Calculated properties

compound	system	functional	remark	result
cleavage of the Si–H bond in the SiGe cluster model SiH2(GeH3)–H by HF in aqueous solution	1 M etchant, 3 more waters treated explicitly, associative channel	ωB97M-V/SMD//B3LYP-D4	this method missed its lab check	free energy of the pre-reaction complex with respect to the isolated reactants at 25 °C 27.1 kJ mol⁻¹; G_rel of the intermediate (adduct, 25 °C, separated reactants as reference) 76.4 kJ mol⁻¹; G_rel of the second TS (Si–H bond rupture with H transfer, 25 °C, zero at the isolated reactants) 83.3 kJ mol⁻¹; relative free energy of the product complex (PC) at 25 °C, with the sum of the isolated reactants set to zero -38.0 kJ mol⁻¹
aqueous Si(OH)F-Si + H2O reaction (Si–Si cleavage, (100)-like edge of the H-capped Si10 cage)	in neat water with 3 additional explicit waters, direct route without adduct formation	LC-ωPBE-D3(BJ)/SMD//B3LYP-D4	this method missed its lab check	free energy of the pre-reaction complex with respect to the isolated reactants at 25 °C 5.9 kJ mol⁻¹; Gibbs energy of the first transition state relative to the separated reactants (Si-O forms, Si-Si breaks and 2 H transfers, 25 °C) 89.3 kJ/mol; G(intermediate) − G(separated reactants) at 25 °C (bond broken, new group on the center) 71.1 kJ mol⁻¹; ΔG(TS2, 2 H transfers) vs. separated reactants at 25 °C 68.5 kJ mol⁻¹; relative free energy of the product complex (PC) at 25 °C, with the sum of the isolated reactants set to zero -72.5 kJ mol⁻¹
aqueous cleavage of the Si-O bond of Si(CH3)3-OSi(OH)3 (a cluster model of a silylated oxide or low-k film) by water (helped by ethylenediamine)	1 M etchant, 3 more waters treated explicitly, associative channel	r2SCAN-D4/SMD//B3LYP-D4	this method missed its lab check	free energy of the pre-reaction complex with respect to the isolated reactants at 25 °C -7.6 kJ mol⁻¹; Gibbs energy of activation Δ‡G for TS1 measured from the isolated reactants (formation of the Si-O bond, 25 °C) 83.8 kJ mol⁻¹; G_rel of the intermediate (adduct, 25 °C, separated reactants as reference) 73.7 kJ mol⁻¹; G_rel(TS2) at 25 °C (Si–O bond rupture, isolated reactants = 0) 75.1 kJ mol⁻¹; relative free energy of the product complex (PC) at 25 °C, with the sum of the isolated reactants set to zero 6.0 kJ mol⁻¹
wet-etch step in which HF in water breaks the Si-O bond of the SiO2 cluster model Si(OSiH3)F2-OSiH3	1 M etchant, 4 more waters treated explicitly, associative channel	PBE0-D3(BJ)/SMD//B3LYP-D4	this method missed its lab check	free energy of the pre-reaction complex with respect to the isolated reactants at 25 °C 31.5 kJ mol⁻¹; Gibbs energy of activation Δ‡G for TS1 measured from the isolated reactants (formation of the Si-F bond, 25 °C) 42.0 kJ mol⁻¹; Gibbs energy change from the separated reactants to the first intermediate (adduct) at 25 °C 20.6 kJ mol⁻¹; G(TS2) − ΣG(isolated reactants) for the Si–O bond-forming step at 25 °C 53.1 kJ mol⁻¹; ΔG(IM2) relative to isolated reactants (adduct, T = 25 °C) 48.8 kJ mol⁻¹; Gibbs free energy change for forming the third intermediate (adduct) from the isolated reactants at 25 °C 41.4 kJ mol⁻¹
reaction of Si(OH)3-OPO(OH)2 (phosphosilicate glass model cluster) with OH⁻ in water to break the Si–O bond	1 M etchant, 3 more waters treated explicitly, associative channel	ωB97M-V/SMD//B3LYP-D4	this method missed its lab check	free energy of the pre-reaction complex with respect to the isolated reactants at 25 °C -94.9 kJ mol⁻¹; activation free energy ΔG‡ from the isolated reactants to TS1 at 25 °C (H transfer with formation of the Si-O bond) -45.3 kJ mol⁻¹; G_rel of the intermediate (adduct, 25 °C, separated reactants as reference) -56.0 kJ mol⁻¹; G_rel(TS2) at 25 °C (Si–O bond rupture, isolated reactants = 0) -53.6 kJ mol⁻¹; relative free energy of the product complex (PC) at 25 °C, with the sum of the isolated reactants set to zero -86.2 kJ mol⁻¹
aqueous cleavage of the P-O bond of [PH(O)(OH)-OPH(O)2]⁻ by water	in neat water with 3 additional explicit waters, direct route without adduct formation	LC-ωPBE-D3(BJ)/SMD//B3LYP-D4	this method missed its lab check	free energy of the pre-reaction complex with respect to the isolated reactants at 25 °C -6.3 kJ mol⁻¹; Gibbs energy of the transition state relative to the separated reactants (P-O forms, P-O breaks and H transfer, 25 °C) 94.9 kJ/mol; relative free energy of the product complex (PC) at 25 °C, with the sum of the isolated reactants set to zero -31.2 kJ mol⁻¹
H2O2-induced Ge–Ge bond oxidation in a Ge(GeH3)F2-GeH3 cluster modeling elemental Ge under aqueous conditions	stepwise oxidative pathway, 1 M etchant, 3 added explicit waters	ωB97M-V/C-PCM//B3LYP-D4	this method missed its lab check	free energy of the pre-reaction complex with respect to the isolated reactants at 25 °C 18.6 kJ mol⁻¹; ΔG(separated reactants → TS1) for Ge-O formation with 2 H transfers at 25 °C 59.9 kJ mol⁻¹; G_rel of the intermediate (adduct, 25 °C, separated reactants as reference) 59.0 kJ mol⁻¹; ΔG(TS2) vs. separated reactants (Ge–O forming, Ge–Ge and O–O breaking, 25 °C) 121.9 kJ mol⁻¹; relative free energy of the product complex (PC) at 25 °C, with the sum of the isolated reactants set to zero -351.3 kJ mol⁻¹
HF-mediated Si–N bond cleavage in the Si(NHSiH3)3-NH2 cluster model of SiN_x in water	1 M etchant, 3 more waters treated explicitly, associative channel	LC-ωPBE-D3(BJ)/SMD//B3LYP-D4	this method missed its lab check	free energy of the pre-reaction complex with respect to the isolated reactants at 25 °C -1.4 kJ mol⁻¹; Gibbs energy of activation Δ‡G for TS1 measured from the isolated reactants (formation of the Si-F bond, 25 °C) 19.7 kJ mol⁻¹; G_rel of the intermediate (adduct, 25 °C, separated reactants as reference) -39.4 kJ mol⁻¹; G_rel(TS2) at 25 °C (Si–N bond rupture, isolated reactants = 0) -13.5 kJ mol⁻¹; relative free energy of the product complex (PC) at 25 °C, with the sum of the isolated reactants set to zero -44.8 kJ mol⁻¹
rupture of the Si–O bond of Si(OH)3-OSi(OH)3 (a molecular model of SiO2) by H2PO4⁻-assisted water attack in aqueous medium	1 M etchant, 3 more waters treated explicitly, associative channel	ωB97M-V/SMD//B3LYP-D4	this method missed its lab check	free energy of the pre-reaction complex with respect to the isolated reactants at 25 °C -14.6 kJ mol⁻¹; activation free energy ΔG‡ from the isolated reactants to TS1 at 25 °C (H transfer with formation of the Si-O bond) 50.3 kJ mol⁻¹; G_rel of the intermediate (adduct, 25 °C, separated reactants as reference) 43.8 kJ mol⁻¹; Gibbs free energy of TS2 (Si–O bond cleavage with H transfer) relative to the separated reactants at 25 °C 52.2 kJ mol⁻¹; relative free energy of the product complex (PC) at 25 °C, with the sum of the isolated reactants set to zero 3.9 kJ mol⁻¹
aqueous cleavage of the Si-O bond of Si(CH3)2-O in the ring Si(CH3)2O(SiH2O)2 (a cluster model of a low-k organosilicate) by F⁻	1 M etchant, 3 more waters treated explicitly, associative channel	PBE0-D3(BJ)/SMD//B3LYP-D4	this method missed its lab check	free energy of the pre-reaction complex with respect to the isolated reactants at 25 °C 37.6 kJ mol⁻¹; Gibbs energy of activation Δ‡G for TS1 measured from the isolated reactants (formation of the Si-F bond, 25 °C) 69.7 kJ mol⁻¹; G_rel of the intermediate (adduct, 25 °C, separated reactants as reference) 63.7 kJ mol⁻¹; G_rel(TS2) at 25 °C (Si–O bond rupture, isolated reactants = 0) 71.1 kJ mol⁻¹; relative free energy of the product complex (PC) at 25 °C, with the sum of the isolated reactants set to zero 34.0 kJ mol⁻¹
aqueous silicon oxynitride etch step in which water breaks the Si-O bond of the model cluster SiF3-OSi(NH2)3 with the help of H3PO4	1 M etchant, 3 more waters treated explicitly, associative channel	PBE0-D3(BJ)/SMD//B3LYP-D4	this method missed its lab check	free energy of the pre-reaction complex with respect to the isolated reactants at 25 °C -0.3 kJ mol⁻¹; Gibbs energy change from the separated reactants to the first intermediate (adduct) at 25 °C -18.2 kJ mol⁻¹; G(TS2) − ΣG(isolated reactants) for the Si–O bond-forming step at 25 °C 1.2 kJ mol⁻¹; ΔG(IM2) relative to isolated reactants (adduct, T = 25 °C) -23.7 kJ mol⁻¹; Gibbs free energy change for forming the third intermediate (adduct) from the isolated reactants at 25 °C -23.7 kJ mol⁻¹; relative Gibbs energy of intermediate 4 (adduct, 25 °C, separated reactants taken as zero) 0.7 kJ mol⁻¹
oxidation of the Si-Si linkage in SiH(SiH3)2-SiH3 (a molecular model of silicon) in aqueous media with H2O2 as the oxidant	stepwise oxidative pathway, 1 M etchant, 3 added explicit waters	DLPNO-CCSD(T)/CBS//B3LYP-D4 plus ωB97M-V/SMD solvation	this method missed its lab check	free energy of the pre-reaction complex with respect to the isolated reactants at 25 °C 31.7 kJ mol⁻¹; free energy of the intermediate before bond cleavage with respect to the isolated reactants at 25 °C 119.2 kJ mol⁻¹; Gibbs free energy change from the separate reactants to transition state 2 (Si–O bond formation, Si–Si and O–O bond rupture, H transfer) at 25 °C 137.5 kJ mol⁻¹; relative free energy of the product complex (PC) at 25 °C, with the sum of the isolated reactants set to zero -453.4 kJ mol⁻¹
oxidation of the Si–Ge bond in the SiGe cluster model SiH2(OH)-Ge(GeH3)3 by H2O2 in aqueous solution	stepwise oxidative pathway, 1 M etchant, 3 added explicit waters	r2SCAN-D4/SMD//B3LYP-D4	this method missed its lab check	free energy of the pre-reaction complex with respect to the isolated reactants at 25 °C 20.0 kJ mol⁻¹; Gibbs energy change from the separated reactants to the first intermediate (adduct) at 25 °C 63.7 kJ mol⁻¹; ΔG(IM2) relative to isolated reactants (adduct, T = 25 °C) 38.6 kJ mol⁻¹; Gibbs energy of the third transition state relative to the separated reactants (Ge-O forms, Si-Ge breaks, O-O breaks and H transfer, 25 °C) 42.1 kJ/mol; relative free energy of the product complex (PC) at 25 °C, with the sum of the isolated reactants set to zero -418.6 kJ mol⁻¹
the aqueous cleavage of the Si-Br bond of Si(SiH3)3-Br (a cluster model of silicon after a halogen's etch) by H3PO4	3 further explicit waters, etchant at 1 mol/L, associative path	r2SCAN-D4/SMD//B3LYP-D4	this method missed its lab check	free energy of the pre-reaction complex with respect to the isolated reactants at 25 °C 30.6 kJ mol⁻¹; Gibbs energy of activation Δ‡G for TS1 measured from the isolated reactants (formation of the Si-O bond, 25 °C) 33.2 kJ mol⁻¹; G_rel of the intermediate (adduct, 25 °C, separated reactants as reference) 23.3 kJ mol⁻¹; relative free energy of the product complex (PC) at 25 °C, with the sum of the isolated reactants set to zero -14.0 kJ mol⁻¹
the aqueous cleavage of the Si-O bond of Si(OH)F2-OSiH3 (a cluster model of SiO2) by F⁻	no further explicit waters, etchant at 1 mol/L, associative path	LC-ωPBE-D3(BJ)/SMD//B3LYP-D4	this method missed its lab check; with so few waters the separated reactants lie too high, so the etchant seems too reactive	free energy of the pre-reaction complex with respect to the isolated reactants at 25 °C -57.0 kJ mol⁻¹; activation free energy ΔG‡ from the isolated reactants to TS1 at 25 °C (H transfer with formation of the Si-F bond) -24.9 kJ mol⁻¹; G_rel of the intermediate (adduct, 25 °C, separated reactants as reference) -88.8 kJ mol⁻¹; Gibbs free energy of TS2 (Si–O bond cleavage with H transfer) relative to the separated reactants at 25 °C 9.4 kJ mol⁻¹; relative free energy of the product complex (PC) at 25 °C, with the sum of the isolated reactants set to zero -42.8 kJ mol⁻¹
rupture of the Si–N linkage of SiF3-NHSiH3, a molecular model of silicon nitride, by HF together with HCl in aqueous medium	3 more waters included explicitly, 1 mol dm⁻³ etchant with its components already associated, proceeds associatively	r2SCAN-D4/SMD//B3LYP-D4	this method missed its lab check	free energy of the pre-reaction complex with respect to the isolated reactants at 25 °C 21.5 kJ mol⁻¹; Gibbs energy of activation Δ‡G for TS1 measured from the isolated reactants (formation of the Si-F bond, 25 °C) 31.5 kJ mol⁻¹; Gibbs energy change from the separated reactants to the first intermediate (adduct) at 25 °C 17.5 kJ mol⁻¹; ΔG(IM2) relative to isolated reactants (adduct, T = 25 °C) -26.3 kJ mol⁻¹; TS3 free energy relative to the reactants at infinite separation (Si-O bond-forming step with H transfer, T = 25 °C) -18.3 kJ mol⁻¹; Gibbs free energy change for forming the third intermediate (adduct) from the isolated reactants at 25 °C -46.7 kJ mol⁻¹
oxidation of the Ga–As bond in the GaAs cluster model Ga(OH)2(H2O)-AsH2 by Cl2 in aqueous solution	3 further explicit waters, etchant at 1 mol/L	ωB97M-V/C-PCM//B3LYP-D4	this method missed its lab check; includes the metal's uptake of water; the metal may hold too few waters	free energy of the pre-reaction complex with respect to the isolated reactants at 25 °C -0.5 kJ mol⁻¹; relative free energy of the product complex (PC) at 25 °C, with the sum of the isolated reactants set to zero -290.9 kJ mol⁻¹
aqueous cleavage of the Si-N bond of Si(NH2)2F-NHSiH3 (a cluster model of silicon nitride) by water (helped by acetic acid)	1 M etchant, 3 more waters treated explicitly, associative channel	r2SCAN-D4/SMD//B3LYP-D4	this method missed its lab check	free energy of the pre-reaction complex with respect to the isolated reactants at 25 °C 9.6 kJ mol⁻¹; Gibbs energy of activation Δ‡G for TS1 measured from the isolated reactants (formation of the Si-O bond, 25 °C) 23.8 kJ mol⁻¹; Gibbs energy change from the separated reactants to the first intermediate (adduct) at 25 °C -8.0 kJ mol⁻¹; ΔG(IM2) relative to isolated reactants (adduct, T = 25 °C) -34.2 kJ mol⁻¹; free energy of the H-transfer transition state TS3 relative to the isolated reactants at 25 °C -18.1 kJ mol⁻¹; Gibbs free energy change for forming the third intermediate (adduct) from the isolated reactants at 25 °C -32.8 kJ mol⁻¹
cleavage of the Al–Sb bond by aqueous OH⁻ in the Al(OH)2(H2O)-SbH2 cluster model of AlSb	microsolvated by 3 additional H2O, c(etchant) = 1 mol/L, bond hydrolysis	ωB97M-V/SMD//B3LYP-D4	this method missed its lab check; includes the metal's uptake of water; the metal may hold too few waters	free energy of the pre-reaction complex with respect to the isolated reactants at 25 °C -63.7 kJ mol⁻¹; Gibbs energy of the first transition state relative to the separated reactants (Al-Sb breaks, 25 °C) -60.6 kJ/mol; Gibbs energy of the intermediate relative to the separated reactants (with the bond broken and no new group other than water on the metal, 25 °C) -72.9 kJ/mol; Gibbs energy ΔG of transition state 2 (transfer of hydrogen) relative to the infinitely separated reactants at 25 °C -62.1 kJ mol⁻¹; relative free energy of the product complex (PC) at 25 °C, with the sum of the isolated reactants set to zero -135.7 kJ mol⁻¹
the aqueous cleavage of the Ge-Si bond of GeH3-SiH3 (a cluster model of SiGe) by HF2⁻	3 further explicit waters, etchant at 1 mol/L, direct path with no adduct	ωB97M-V/C-PCM//B3LYP-D4	this method missed its lab check	free energy of the pre-reaction complex with respect to the isolated reactants at 25 °C 36.3 kJ mol⁻¹; activation free energy with respect to the isolated reactants at 25 °C (Ge–Si scission with Ge–F formation and H transfer) 166.7 kJ mol⁻¹; relative free energy of the product complex (PC) at 25 °C, with the sum of the isolated reactants set to zero 17.9 kJ mol⁻¹
the aqueous cleavage of the Si-H bond of Si(SiH3)3-H (a cluster model of silicon) by NH3	3 further explicit waters, etchant at 1 mol/L, direct path with no adduct	r2SCAN-D4/SMD//B3LYP-D4	this method missed its lab check	free energy of the pre-reaction complex with respect to the isolated reactants at 25 °C 33.1 kJ mol⁻¹; free energy of TS1 (forming Si-N, breaking Si-H) relative to isolated reactants at 25 °C 157.7 kJ mol⁻¹; G(intermediate) − G(separated reactants) at 25 °C (bond broken, new group on the center) 147.1 kJ mol⁻¹; relative free energy of the product complex (PC) at 25 °C, with the sum of the isolated reactants set to zero 24.8 kJ mol⁻¹
the aqueous cleavage of the Zn-O bond of Zn(OH)(H2O)2-OGa(OH)2(H2O) (a cluster model of an oxide of In, Ga, Zn or Sn, such as IGZO or ITO) by OH⁻	3 further explicit waters, etchant at 1 mol/L, hydrolysis	PBE0-D3(BJ)/SMD//B3LYP-D4	this method missed its lab check; includes the metal's uptake of water; the metal may hold too few waters; forms with a further bridge, which can be much lower, were left out	free energy of the pre-reaction complex with respect to the isolated reactants at 25 °C -31.3 kJ mol⁻¹; free energy change from the separate reactants to the Zn-O bond-breaking transition state at 25 °C -0.4 kJ mol⁻¹; relative free energy of the product complex (PC) at 25 °C, with the sum of the isolated reactants set to zero -23.7 kJ mol⁻¹
the aqueous cleavage of the Si-C bond of Si(OH)3-CH2SiH3 (a cluster model of SiC or SiCO) by HF2⁻	2 further explicit waters, etchant at 1 mol/L, associative path	ωB97M-V/SMD//B3LYP-D4	this method missed its lab check	free energy of the pre-reaction complex with respect to the isolated reactants at 25 °C 6.7 kJ mol⁻¹; Gibbs energy of activation Δ‡G for TS1 measured from the isolated reactants (formation of the Si-F bond, 25 °C) 53.1 kJ mol⁻¹; G_rel of the intermediate (adduct, 25 °C, separated reactants as reference) 33.4 kJ mol⁻¹; G_rel(TS2) at 25 °C (Si–C bond rupture and H transfer, separated reactants = 0) 148.1 kJ mol⁻¹; relative free energy of the product complex (PC) at 25 °C, with the sum of the isolated reactants set to zero -83.3 kJ mol⁻¹
aqueous cleavage of the Si-Si bond of SiH(OH)-SiH2 in the ring SiH(OH)(SiH2)4 (a cluster model of amorphous silicon) by HF2⁻	1 M etchant, 3 more waters treated explicitly, associative channel	PBE0-D3(BJ)/SMD//B3LYP-D4	this method missed its lab check	free energy of the pre-reaction complex with respect to the isolated reactants at 25 °C 19.9 kJ mol⁻¹; Gibbs energy of activation Δ‡G for TS1 measured from the isolated reactants (formation of the Si-F bond, 25 °C) 51.2 kJ mol⁻¹; Gibbs energy change from the separated reactants to the first intermediate (adduct) at 25 °C 38.1 kJ mol⁻¹; G_rel of the second TS (Si–Si bond rupture, 25 °C, zero at the isolated reactants) 54.4 kJ mol⁻¹; ΔG of the second intermediate vs. separated reactants (bond broken, new group bound to the center, 25 °C) 37.9 kJ mol⁻¹; relative free energy of TS3 (2 H transfers, 25 °C, isolated reactants = 0) 43.8 kJ mol⁻¹
the aqueous cleavage of the Si-Ge bond of SiH2F-GeH3 (a cluster model of SiGe) by F⁻	3 further explicit waters, etchant at 1 mol/L, associative path	DLPNO-CCSD(T)/CBS//B3LYP-D4 plus ωB97M-V/SMD solvation	this method missed its lab check	free energy of the pre-reaction complex with respect to the isolated reactants at 25 °C 40.6 kJ mol⁻¹; Gibbs energy change from the separated reactants to the first intermediate (adduct) at 25 °C 6.0 kJ mol⁻¹; ΔG(IM2) relative to isolated reactants (adduct, T = 25 °C) 49.5 kJ mol⁻¹; Gibbs free energy of TS3 (Si-Ge bond cleavage) relative to the separated reactants at 25 °C 53.0 kJ mol⁻¹; free energy of the third intermediate, with the bond cleaved and a new group attached to the centre, with respect to the isolated reactants at 25 °C 25.3 kJ mol⁻¹; ΔG_TS4 relative to the sum of the isolated reactants (H transfer, T = 25 °C) 33.9 kJ mol⁻¹
aqueous cleavage of the Al-O bond of Al(OH)2(H2O)-OSi(OH)3 (a cluster model of a silicate of Al) by NH2OH (by its O)	explicit solvation by 3 further H2O, 1 mol dm⁻³ etchant, mechanism in which the metal first coordinates the new ligand	ωB97M-V/SMD//B3LYP-D4	this method missed its lab check; includes the metal's uptake of water; the metal may hold too few waters; forms with a further bridge, which can be much lower, were left out	free energy of the pre-reaction complex with respect to the isolated reactants at 25 °C -26.9 kJ mol⁻¹; Gibbs energy of activation Δ‡G for TS1 measured from the isolated reactants (formation of the Al-O bond, 25 °C) 14.5 kJ mol⁻¹; ΔG(INT1) at 25 °C relative to separated reactants (scissile bond intact, incoming non-water ligand coordinated to the metal) -23.0 kJ mol⁻¹; ΔG(TS2, 2 H transfers) vs. separated reactants at 25 °C 29.1 kJ mol⁻¹; relative Gibbs energy ΔG of INT2 (bond uncleaved, incoming non-water group bound to the metal, 25 °C, separated reactants as zero) 6.0 kJ mol⁻¹; Gibbs free energy of TS3 (Al-O bond cleavage) relative to the separated reactants at 25 °C 12.5 kJ mol⁻¹
the aqueous cleavage of the Ge-H bond of GeF3-H by F⁻	3 further explicit waters, etchant at 1 mol/L, associative path	r2SCAN-D4/SMD//B3LYP-D4	this method missed its lab check	free energy of the pre-reaction complex with respect to the isolated reactants at 25 °C 27.2 kJ mol⁻¹; G_rel of the intermediate (adduct, 25 °C, separated reactants as reference) -23.6 kJ mol⁻¹; Gibbs energy of the second transition state relative to the separated reactants (Ge-F forms, Ge-H breaks and 3 H transfers, 25 °C) 41.5 kJ/mol; relative free energy of the product complex (PC) at 25 °C, with the sum of the isolated reactants set to zero -70.9 kJ mol⁻¹
the aqueous cleavage of the Si-O bond of Si(OSiH3)2(CH3)-OSiH3 (a cluster model of a low-k organosilicate) by H2SO4	3 further explicit waters, etchant at 1 mol/L, its parts already together, associative path	PBE0-D3(BJ)/SMD//B3LYP-D4	this method missed its lab check	free energy of the pre-reaction complex with respect to the isolated reactants at 25 °C 30.6 kJ mol⁻¹; activation free energy ΔG‡ from the isolated reactants to TS1 at 25 °C (H transfer with formation of the Si-O bond) 88.4 kJ mol⁻¹; G_rel of the intermediate (adduct, 25 °C, separated reactants as reference) 83.1 kJ mol⁻¹; Gibbs free energy of TS2 (Si–O bond cleavage with H transfer) relative to the separated reactants at 25 °C 85.9 kJ mol⁻¹; relative free energy of the product complex (PC) at 25 °C, with the sum of the isolated reactants set to zero 32.0 kJ mol⁻¹
water attack on cluster-modeled SiGeSn (SiH2(OH)-SnH3) with Si-Sn bond rupture in aqueous solution	in neat water with 3 additional explicit waters, direct route without adduct formation	LC-ωPBE-D3(BJ)/SMD//B3LYP-D4	this method missed its lab check	free energy of the pre-reaction complex with respect to the isolated reactants at 25 °C 15.9 kJ mol⁻¹; ΔG(separated reactants → TS1) at 25 °C for Si–Sn cleavage with Si–O formation and H transfer 74.9 kJ mol⁻¹; G(intermediate) − G(separated reactants) at 25 °C (bond broken, new group on the center) 48.3 kJ mol⁻¹; Gibbs energy ΔG of transition state 2 (transfer of hydrogen) relative to the infinitely separated reactants at 25 °C 44.7 kJ mol⁻¹; relative free energy of the product complex (PC) at 25 °C, with the sum of the isolated reactants set to zero -65.3 kJ mol⁻¹
F⁻-assisted hydrolysis of the Si–N bond in the silicon nitride cluster model Si(NHSiH3)2(OH)-NHSiH3 in aqueous solution	1 M etchant, 3 more waters treated explicitly, associative channel	LC-ωPBE-D3(BJ)/SMD//B3LYP-D4	this method missed its lab check	free energy of the pre-reaction complex with respect to the isolated reactants at 25 °C 16.4 kJ mol⁻¹; activation free energy ΔG‡ from the isolated reactants to TS1 at 25 °C (H transfer with formation of the Si-O bond) 89.6 kJ mol⁻¹; Gibbs energy change from the separated reactants to the first intermediate (adduct) at 25 °C 79.8 kJ mol⁻¹; ΔG(TS2, 2 H transfers) vs. separated reactants at 25 °C 87.5 kJ mol⁻¹; ΔG(IM2) relative to isolated reactants (adduct, T = 25 °C) 47.6 kJ mol⁻¹; Gibbs free energy of TS3 (Si-N bond cleavage) relative to the separated reactants at 25 °C 50.1 kJ mol⁻¹
the aqueous cleavage of the Si-O bond of Si(OH)3-OSiH3 (a cluster model of SiO2) by HF	2 further explicit waters, etchant at 1 mol/L, associative path	ωB97M-V/SMD//B3LYP-D4	this method missed its lab check	free energy of the pre-reaction complex with respect to the isolated reactants at 25 °C 21.5 kJ mol⁻¹; ΔG(separated reactants → TS1) for Si-F formation with 2 H transfers at 25 °C 62.0 kJ mol⁻¹; Gibbs energy change from the separated reactants to the first intermediate (adduct) at 25 °C 51.1 kJ mol⁻¹; ΔG(IM2) relative to isolated reactants (adduct, T = 25 °C) 39.6 kJ mol⁻¹; relative free energy of the product complex (PC) at 25 °C, with the sum of the isolated reactants set to zero 13.0 kJ mol⁻¹
aqueous-phase Ge–Ge cleavage reaction of GeF3-GeH3 (a cluster model for Ge) with F⁻	1 M etchant, 3 more waters treated explicitly, associative channel	ωB97M-V/C-PCM//B3LYP-D4	this method missed its lab check	free energy of the pre-reaction complex with respect to the isolated reactants at 25 °C 43.1 kJ mol⁻¹; Gibbs energy change from the separated reactants to the first intermediate (adduct) at 25 °C -25.2 kJ mol⁻¹; G(TS2) − ΣG(isolated reactants) for the Ge–O bond-forming step at 25 °C -18.7 kJ mol⁻¹; ΔG(IM2) relative to isolated reactants (adduct, T = 25 °C) -19.7 kJ mol⁻¹; Gibbs energy of the third transition state relative to the separated reactants (Ge-Ge breaks and H transfer, 25 °C) 116.0 kJ/mol; free energy of the third intermediate, with the bond cleaved and a new group attached to the centre, with respect to the isolated reactants at 25 °C 110.2 kJ mol⁻¹